r²SCAN+rVV10 gives the etch step (*O)Si(OH)3 + HCOOH(g) → *OH + Si(OCHO)(OH)3(g) (HCOOH breaking the last Si-O back bond; once the site has reacted with 2 H2O) on amorphous SiO$_2$ surface bearing 4.1 OH per square nanometer (scission of the 1.63 Å bond at the Si with starting Si-O bonds of 1.61, 1.61, 1.63 and 1.65 Å, in-plane cell area 1.45 nm²) (remark: not checked against measurements; one patch of a glass that a learned potential made; one site of one small amorphous model; the surface is metastable, as it has a lower form) an energy of adsorption before reaction (negative = favourable) of -0.98 eV, a ΔE (separated reactants → separated products) of 0.77 eV, an energy of reaction from infinitely separated reactants to surface-bound products prior to desorption of -0.46 eV and an E$_{des}$ of the gaseous product of 1.24 eV.
rev-vdW-DF2//r²SCAN+rVV10 predicts that the reaction Ge2H6(g) → Ge2H5* + H* (dissociative adsorption) at two neighbouring rebonded atoms at a step's foot (bare Si and bare Si) on clean Si(001)-(2×1) surface with rebonded SB step edges (surface cell area 4.73 nm²) (remark: not checked against measurements; other bonds change too; the steps were kept buckled, though a level form with spins is lower in some methods) has a ΔE$_{ads}$ before reaction (negative if bound) of -0.76 eV.